First-principles data

When tetragonal cobalt aluminum germanide (Co₄Al₃Ge) (P4/mmm) (biaxially strained by -3% in the (001) plane) is calculated with DFT-PBEsol, the a is 2.751 Å, the lattice parameter c is 11.80 Å, the theoretical density is 7.240 g/cm³, the average nearest-neighbor distance ⟨dNN⟩ is 2.420 Å, the smallest first-neighbour distance of cobalt is 2.409 Å and the maximum first-shell bond length around cobalt is 3.006 Å. When HgBr (I4/mmm) is calculated with M06-SX, the theoretical direct band gap is 3.853 eV.